First-principles data

polar Pca2₁ Hf₀.₅Zr₀.₅O₂ with cation-site fractions of 3.12% Ge and 3.12% Ce (0 GPa, Hf₁₅Zr₁₅GeCeO₆₄ quasirandom supercell, single configuration) was studied in DFT (LDA) (remark: not checked against measurements), where its calculated band gap (counting any defect levels) equals 2.15 eV.
Within HSE06 on r2SCAN+rVV10 geometries, cubic (B1) AlN with 8.33% cation-site Si and 8.33% anion-site C substitution (0 GPa, Al₄₄Si₄C₄N₄₄ quasirandom supercell, single configuration) (remark: this method missed its lab check) is found to have a calculated band gap (counting any defect levels) of 4.45 eV.